Simulation summary

r2SCAN-L gives orthorhombic magnesium copper zinc oxide MgCu2ZnO4 [Pmm2, no. 25] (Pmm2 ordering, 67% unlike pairs) (remark: doubtful: it includes the strain energy of another functional's geometry) an energy per atom referenced to the Pmm2-ordered phase with 100% unlike pairs of 32.07 meV/atom.